With PBEsol on r²SCAN geometries, we obtain for Zn in solid solution in tetragonal Ta (tantalum metal) [P4₂/mnm, #136] (remark: the same calculation in r2SCAN missed its lab check) an activation energy for interstitial diffusion at equilibrium, referenced to the most stable site of 3.75 eV.
With optB86b-vdW on r²SCAN geometries, we obtain for dissolved Os in HfB2 [P6/mmm] (rich limits set by the pure elements or spontaneous vacancies, ignoring other compounds) (remark: not checked against measurements; may not be converged with the cell's size; this route is in doubt) an equilibrium activation energy for diffusion by the interstitial mechanism, relative to its most stable site (Hf-rich limit) of 8.37 eV and an equilibrium activation energy for diffusion by the interstitial mechanism, relative to its most stable site (B-rich limit) of 11.49 eV.
Calculations on Re in solid solution in cubic TiC (titanium monocarbide) [Fm3̄m, #225] (chemical potentials bounded by the elemental phases or spontaneous vacancy formation, competing compounds not considered) with PBEsol on r²SCAN geometries (remark: not checked against measurements) yield an equilibrium activation energy for diffusion by the interstitial mechanism, relative to its most stable site (Ti-rich limit) of 9.78 eV and an equilibrium activation energy for diffusion by the interstitial mechanism, relative to its most stable site (C-rich limit) of 10.45 eV.
Calculations on Sb in solid solution in trigonal W₂C (tungsten semicarbide) [P3̄1m, #162] (chemical potentials bounded by the elemental phases or spontaneous vacancy formation, competing compounds not considered) with optB86b-vdW on r²SCAN geometries (remark: not checked against measurements; a lower, disordered structure isn't counted; this route is in doubt) yield an equilibrium activation energy for diffusion by the interstitial mechanism, relative to its most stable site (W-rich limit) of 4.65 eV and an equilibrium activation energy for diffusion by the interstitial mechanism, relative to its most stable site (C-rich limit) of 4.73 eV.
With RPBE on r²SCAN geometries, we obtain for Mg in solid solution in cubic HfC (hafnium monocarbide) [Fm3̄m, #225] (chemical potentials bounded by the elemental phases or spontaneous vacancy formation, competing compounds not considered) (remark: not checked against measurements) an equilibrium activation energy for diffusion by the interstitial mechanism, relative to its most stable site (Hf-rich limit) of 5.61 eV and an equilibrium activation energy for diffusion by the interstitial mechanism, relative to its most stable site (C-rich limit) of 6.73 eV.
With PBEsol on r²SCAN geometries, we obtain for Ni in solid solution in hexagonal NbN (niobium mononitride) [P6̄m2, #187] (chemical potentials bounded by the elemental phases or spontaneous vacancy formation, competing compounds not considered) (remark: not checked against measurements) an equilibrium activation energy for diffusion by the interstitial mechanism, relative to its most stable site (Nb-rich limit) of 6.19 eV and an equilibrium activation energy for diffusion by the interstitial mechanism, relative to its most stable site (N-rich limit) of 8.85 eV.
With optB86b-vdW on r²SCAN geometries, we obtain for V in solid solution in cubic HfN (hafnium mononitride) [Fm3̄m, #225] (chemical potentials bounded by the elemental phases or spontaneous vacancy formation, competing compounds not considered) (remark: not checked against measurements) an equilibrium activation energy for diffusion by the interstitial mechanism, relative to its most stable site (Hf-rich limit) of 7.86 eV and an equilibrium activation energy for diffusion by the interstitial mechanism, relative to its most stable site (N-rich limit) of 9.51 eV.
Calculations on Be in solid solution in hexagonal WC (tungsten monocarbide) [P6̄m2, #187] (chemical potentials bounded by the elemental phases or spontaneous vacancy formation, competing compounds not considered) with PBEsol on r²SCAN geometries (remark: not checked against measurements) yield an equilibrium activation energy for diffusion by the interstitial mechanism, relative to its most stable site (W-rich limit) of 5.14 eV and an equilibrium activation energy for diffusion by the interstitial mechanism, relative to its most stable site (C-rich limit) of 5.14 eV.
With optB86b-vdW on r²SCAN geometries, we obtain for Os in solid solution in orthorhombic TiSi₂ (titanium disilicide) [Cmcm, #63] (chemical potentials bounded by the elemental phases or spontaneous vacancy formation, competing compounds not considered) (remark: not checked against measurements) an equilibrium activation energy for diffusion by the interstitial mechanism, relative to its most stable site (Ti-rich limit) of 5.16 eV and an equilibrium activation energy for diffusion by the interstitial mechanism, relative to its most stable site (Si-rich limit) of 4.31 eV.
Calculations on Cr in solid solution in orthorhombic Ni₂Si (dinickel silicide) [Pnma, #62] (chemical potentials bounded by the elemental phases or spontaneous vacancy formation, competing compounds not considered) with DFT (r2SCAN) (remark: not checked against measurements) yield an equilibrium activation energy for diffusion by the interstitial mechanism, relative to its most stable site (Ni-rich limit) of 4.69 eV and an equilibrium activation energy for diffusion by the interstitial mechanism, relative to its most stable site (Si-rich limit) of 5.03 eV.
Calculations on In in solid solution in hexagonal Ti₅Si₃ (pentatitanium trisilicide) [P6₃/mcm, #193] (chemical potentials bounded by the elemental phases or spontaneous vacancy formation, competing compounds not considered) with optB86b-vdW on r²SCAN geometries (remark: not checked against measurements; this route is in doubt) yield an equilibrium activation energy for diffusion by the interstitial mechanism, relative to its most stable site (Ti-rich limit) of 3.68 eV and an equilibrium activation energy for diffusion by the interstitial mechanism, relative to its most stable site (Si-rich limit) of 3.29 eV.
With PBEsol on r²SCAN geometries, we obtain for Au in solid solution in hexagonal TiB₂ (titanium diboride) [P6/mmm, #191] (chemical potentials bounded by the elemental phases or spontaneous vacancy formation, competing compounds not considered) (remark: not checked against measurements; may not be converged with the cell's size; this route is in doubt) an equilibrium activation energy for diffusion by the interstitial mechanism, relative to its most stable site (Ti-rich limit) of 8.96 eV and an equilibrium activation energy for diffusion by the interstitial mechanism, relative to its most stable site (B-rich limit) of 10.00 eV.
Calculations on Co in solid solution in tetragonal MoSi₂ (moly disilicide) [I4/mmm, #139] (chemical potentials bounded by the elemental phases or spontaneous vacancy formation, competing compounds not considered) with optB86b-vdW on r²SCAN geometries (remark: not checked against measurements; may not be converged with the cell's size; this route is in doubt) yield an equilibrium activation energy for diffusion by the interstitial mechanism, relative to its most stable site (Mo-rich limit) of 3.83 eV and an equilibrium activation energy for diffusion by the interstitial mechanism, relative to its most stable site (Si-rich limit) of 4.79 eV.
Calculations on Co in solid solution in cubic NiSi₂ (nickel disilicide) [Fm3̄m, #225] (chemical potentials bounded by the elemental phases or spontaneous vacancy formation, competing compounds not considered) with PBEsol on r²SCAN geometries (remark: not checked against measurements) yield an equilibrium activation energy for diffusion by the interstitial mechanism, relative to its most stable site (Ni-rich limit) of 3.63 eV and an equilibrium activation energy for diffusion by the interstitial mechanism, relative to its most stable site (Si-rich limit) of 4.81 eV.
Calculations on Au in solid solution in hexagonal MoP (molybdenum monophosphide) [P6̄m2, #187] (chemical potentials bounded by the elemental phases or spontaneous vacancy formation, competing compounds not considered) with optB86b-vdW on r²SCAN geometries (remark: not checked against measurements) yield an equilibrium activation energy for diffusion by the interstitial mechanism, relative to its most stable site (Mo-rich limit) of 6.27 eV and an equilibrium activation energy for diffusion by the interstitial mechanism, relative to its most stable site (P-rich limit) of 6.17 eV.
Calculations on dissolved Ge in MoN [Pnma] (rich limits set by the pure elements or spontaneous vacancies, ignoring other compounds) with DFT (r2SCAN) (remark: not checked against measurements; the perfect host can distort, which makes this less sure; this route is in doubt) yield an equilibrium activation energy for diffusion by the interstitial mechanism, relative to its most stable site (Mo-rich limit) of 6.65 eV and an equilibrium activation energy for diffusion by the interstitial mechanism, relative to its most stable site (N-rich limit) of 7.67 eV.
Calculations on Cr in solid solution in cubic TiN (titanium mononitride) [Fm3̄m, #225] (chemical potentials bounded by the elemental phases or spontaneous vacancy formation, competing compounds not considered) with DFT (r2SCAN) (remark: not checked against measurements) yield an equilibrium activation energy for diffusion by the interstitial mechanism, relative to its most stable site (Ti-rich limit) of 6.99 eV and an equilibrium activation energy for diffusion by the interstitial mechanism, relative to its most stable site (N-rich limit) of 9.20 eV.
Calculations on dissolved Pd in TaSi2 [P6222] (rich limits set by the pure elements or spontaneous vacancies, ignoring other compounds) with optB86b-vdW on r²SCAN geometries (remark: not checked against measurements) yield an equilibrium activation energy for diffusion by the interstitial mechanism, relative to its most stable site (Ta-rich limit) of 4.41 eV and an equilibrium activation energy for diffusion by the interstitial mechanism, relative to its most stable site (Si-rich limit) of 3.84 eV.
Calculations on Na in solid solution in tetragonal IrO₂ (iridium dioxide) [P4₂/mnm, #136] (chemical potentials bounded by the elemental phases or spontaneous vacancy formation, competing compounds not considered) with DFT (r2SCAN) (remark: not checked against measurements) yield an equilibrium activation energy for diffusion by the interstitial mechanism, relative to its most stable site (Ir-rich limit) of 1.18 eV and an equilibrium activation energy for diffusion by the interstitial mechanism, relative to its most stable site (O-rich limit) of 4.03 eV.
Calculations on dissolved Sc in Ta4N5 [I4/m] (rich limits set by the pure elements or spontaneous vacancies, ignoring other compounds) with optB86b-vdW on r²SCAN geometries (remark: not checked against measurements; this route is in doubt) yield an equilibrium activation energy for diffusion by the interstitial mechanism, relative to its most stable site (Ta-rich limit) of 5.37 eV and an equilibrium activation energy for diffusion by the interstitial mechanism, relative to its most stable site (N-rich limit) of 7.83 eV.
With RPBE on r²SCAN geometries, we obtain for V in solid solution in orthorhombic TiSi (titanium monosilicide) [Pnma, #62] (chemical potentials bounded by the elemental phases or spontaneous vacancy formation, competing compounds not considered) (remark: not checked against measurements) an equilibrium activation energy for diffusion by the interstitial mechanism, relative to its most stable site (Ti-rich limit) of 4.04 eV and an equilibrium activation energy for diffusion by the interstitial mechanism, relative to its most stable site (Si-rich limit) of 5.51 eV.
With PBEsol on r²SCAN geometries, we obtain for Cr in solid solution in orthorhombic IrSi (iridium monosilicide) [Pnma, #62] (chemical potentials bounded by the elemental phases or spontaneous vacancy formation, competing compounds not considered) (remark: not checked against measurements) an equilibrium activation energy for diffusion by the interstitial mechanism, relative to its most stable site (Ir-rich limit) of 2.90 eV and an equilibrium activation energy for diffusion by the interstitial mechanism, relative to its most stable site (Si-rich limit) of 4.35 eV.
With optB86b-vdW on r²SCAN geometries, we obtain for Ag in solid solution in cubic RuSi (ruthenium monosilicide) [Pm3̄m, #221] (chemical potentials bounded by the elemental phases or spontaneous vacancy formation, competing compounds not considered) (remark: not checked against measurements; this route is in doubt) an equilibrium activation energy for diffusion by the interstitial mechanism, relative to its most stable site (Ru-rich limit) of 7.57 eV and an equilibrium activation energy for diffusion by the interstitial mechanism, relative to its most stable site (Si-rich limit) of 6.97 eV.
With optB86b-vdW on r²SCAN geometries, we obtain for Li in solid solution in cubic W (wolfram) [Pm3̄n, #223] (remark: the same calculation in r2SCAN missed its lab check) an activation energy for interstitial diffusion at equilibrium, referenced to the most stable site of 3.50 eV.